{"compound": "Y2B4O8(C2O4)", "space_group": "P-1, triclinic", "method": "HSE", "computed minimum direct energy gap [eV]": 5.08}